N-doped Si3Ge (P-4m2, 2.08% of Ge sites substituted, 2.5×10²⁰ cm⁻³), ordered alloy, periodic array of neutral dopants, at the undoped r2SCAN lattice, site symmetry m | DFT-r2SCAN (remark: not checked against measurements; another form is close in energy, and other methods may prefer it) | mean NN distance d_NN of N 2.171 Å | shortest distance from N to an atom in its first coordination shell 1.846 Å | longest bond distance from N to its first coordination shell 3.146 Å | displacement of the N atom from its ideal lattice site 0.59 Å | magnetic moment per dopant atom 1 μB | mean bond distance between the atom to be replaced and its first neighbours in the perfect host crystal 2.396 Å